First-principles data

Q: What does r²SCAN+U give for trigonal FeCoLiF$_6$ [P321, no. 150]?
A: The average volume per atom is 10.7 Å³/atom.